DFT results

Q: What does r²SCAN+rVV10 give for P63/mmc Cr2AlC(0001) on Fddd Sc2S3(001) (remark: this method failed a lab check: work of separation)?
A: The separation work is 2.05 J m-2.

Q: What does r²SCAN+rVV10 give for Im-3m Mo(111) on P-3c1 Mg4Ta2O9(0001) (remark: this method failed a lab check: work of separation)?
A: The separation work is 1.41 J m-2.

Task: estimate the r²SCAN+rVV10 result for I222 Ag2BaSnS4(001) on F-43m HoAuSn(110).
Answer: separation work 1.61 J m-2, minimum interfacial distance 2.61 Å and interface dipole barrier 0.49 eV

Q: What does r²SCAN+rVV10 give for a film of tetragonal CoGa3 (100) on cubic CdTe (110) (remark: this method failed a lab check: work of separation)?
A: The separation work is 1.04 J m-2.

Task: estimate the r²SCAN+rVV10 result for a film of cubic YPt3 (100) on cubic TiC (100).
Answer: separation work 3.20 J m-2, minimum interfacial distance 2.03 Å and contact potential difference (CPD) 0.60 eV

Q: What does r²SCAN+rVV10 give for a film of CsCl-type TlCl (110) on tetragonal KrF2 (101)?
A: The separation work is 1.89 J m-2, the minimum interfacial distance is 2.02 Å and the interface dipole barrier is -1.04 eV.

Task: estimate the r²SCAN+rVV10 result for a film of hexagonal Nd (0001) on cubic RbBr (100) (remark: this method failed a lab check: work of separation).
Answer: separation work 0.37 J m-2

Q: What does r²SCAN+rVV10 give for a film of cubic La2O3 (110) on orthorhombic InI (001)?
A: The separation work is 0.74 J m-2, the minimum interfacial distance is 2.14 Å and the interface dipole barrier is -2.12 eV.

Q: What does r²SCAN+rVV10 give for P4/nmm Ba2OTe(001) on Pnma SrCO3(101)?
A: The separation work is 0.74 J m-2, the minimum interfacial distance is 2.82 Å and the interface dipole barrier is 0.57 eV.

Task: estimate the r²SCAN+rVV10 result for a film of cubic InP (111)B on rhombohedral Sb2TeSe2 (0001).
Answer: separation work 0.43 J m-2 and minimum interfacial distance 3.19 Å

Q: What does r²SCAN+rVV10 give for a film of hexagonal Nb5N6 (0001) on α-Mg3Sb2 (0001) (remark: this method failed a lab check: work of separation)?
A: The separation work is 1.99 J m-2.

Q: What does r²SCAN+rVV10 give for Fddd RuAl2(101) on P4/mmm Ca3BN3(110)?
A: The separation work is 1.51 J m-2, the minimum interfacial distance is 1.93 Å and the interface dipole barrier is 2.93 eV.

Task: estimate the r²SCAN+rVV10 result for a film of chalcopyrite CuBS2 (103) on orthorhombic SrCaSn (001).
Answer: separation work 1.04 J m-2, minimum interfacial distance 2.53 Å and interface dipole barrier 1.57 eV

Task: estimate the r²SCAN+rVV10 result for Pm-3m Ca3BiN(110) on Fm-3m K2Te(110).
Answer: separation work 0.49 J m-2, minimum interfacial distance 2.70 Å and interface dipole barrier -0.29 eV

Task: estimate the r²SCAN+rVV10 result for a film of tetragonal V8N (100) on cubic VN (100).
Answer: separation work 4.70 J m-2, minimum interfacial distance 1.90 Å and contact potential difference (CPD) 1.13 eV

Q: What does r²SCAN+rVV10 give for a film of monoclinic Ta2Te3 (20-1) on cubic YH2 (110)?
A: The separation work is 1.20 J m-2, the minimum interfacial distance is 2.97 Å and the contact potential difference (CPD) is 3.12 eV.

Q: What does r²SCAN+rVV10 give for a film of orthorhombic Co2Si (001) on cubic BaO (100) (remark: this method failed a lab check: work of separation)?
A: The separation work is 0.93 J m-2.

Task: estimate the r²SCAN+rVV10 result for a film of orthorhombic Si2N2O (110) on TiO2 (101) [I4_1/amd].
Answer: separation work 1.53 J m-2, minimum interfacial distance 1.68 Å and interface dipole barrier 0.98 eV

Q: What does r²SCAN+rVV10 give for a film of hexagonal Sc2O2S (0001) on rhombohedral RbHoSe2 (0001)?
A: The separation work is 0.20 J m-2, the minimum interfacial distance is 3.09 Å and the interface dipole barrier is 1.24 eV.

Q: What does r²SCAN+rVV10 give for P-4m2 HgCdTe2(100) [zincblende (110)] on Pnnm InS(010)?
A: The separation work is 0.50 J m-2, the minimum interfacial distance is 2.54 Å and the interface dipole barrier is -1.16 eV.

Task: estimate the r²SCAN+rVV10 result for a film of trigonal BaMg2P2 (0001) on fluorite CaF2 (111).
Answer: separation work 0.51 J m-2, minimum interfacial distance 2.03 Å and interface dipole barrier 0.85 eV

Task: estimate the r²SCAN+rVV10 result for a film of TiSi2 (001) [Fddd] on cubic Cs2PbCl6 (111) (remark: this method failed a lab check: work of separation).
Answer: separation work 1.77 J m-2

Task: estimate the r²SCAN+rVV10 result for I-4 Ni3P(110) on Pa-3 PdAs2(100).
Answer: separation work 1.92 J m-2, minimum interfacial distance 2.24 Å and contact potential difference (CPD) -0.23 eV

Task: estimate the r²SCAN+rVV10 result for TiN(001) on Mo2N(101) (anti-anatase structure).
Answer: ideal work of separation (W_sep) 3.00 J m-2, work of adhesion (limited to the metal's work of cohesion) 3.00 J m-2 and interfacial spacing d 1.94 Å

Task: estimate the r²SCAN+rVV10 result for a film of tetragonal CuAl2 (110) on orthorhombic Pb2OClF (010) (remark: this method failed a lab check: work of separation).
Answer: separation work 0.47 J m-2

Q: What does r²SCAN+rVV10 give for a film of hexagonal WN (0001) on orthorhombic SrZnO2 (001) (remark: this method failed a lab check: work of separation)?
A: The separation work is 3.01 J m-2.

Q: What does r²SCAN+rVV10 give for a film of TiO2 (101) [I4_1/amd] on fluorite CaF2 (111)?
A: The separation work is 0.66 J m-2, the minimum interfacial distance is 2.07 Å and the interface dipole barrier is 1.33 eV.

Q: What does r²SCAN+rVV10 give for a film of perovskite PrScO3 (100) on cubic ZnAl2O4 (110)?
A: The separation work is 2.98 J m-2, the minimum interfacial distance is 1.79 Å and the interface dipole barrier is -1.46 eV.

Task: estimate the r²SCAN+rVV10 result for a film of fcc Cu (100) on ferroelectric orthorhombic ZrO2 (100) (remark: this method failed a lab check: work of separation).
Answer: separation work 1.14 J m-2

Task: estimate the r²SCAN+rVV10 result for a film of trigonal Rb2PtC2 (10-10) on trigonal CaSb2O6 (10-12).
Answer: separation work 0.85 J m-2, minimum interfacial distance 2.60 Å and interface dipole barrier -3.60 eV

Task: estimate the r²SCAN+rVV10 result for P42/mmc PtS(101) on Cmc21 Gd3GaO6(110).
Answer: separation work 1.09 J m-2, minimum interfacial distance 2.10 Å and interface dipole barrier 1.77 eV

Task: estimate the r²SCAN+rVV10 result for two-layer LiPH2O2.
Answer: interfacial work of separation 0.158 J m-2, tangential interface stiffness (K_t) 25.9 GPa/nm and vertical gap between the layers' outermost atomic centres 0.871 Å